| crystal | space group | functional | result |
|---|---|---|---|
| C$_{16}$H$_{16}$CdN$_6$O$_8$ | P-1 | r2SCAN+rVV10 | energy above hull 371 meV/atom; cohesive energy 4.78 eV/atom; density 2.07 g/cm³ |
| HgFeCl14 | C2 | r2SCAN+rVV10 | energy above hull 147 meV/atom; cohesive energy 1.92 eV/atom; density 2.51 g/cm³; formation energy with spin-orbit coupling -0.416 eV/atom |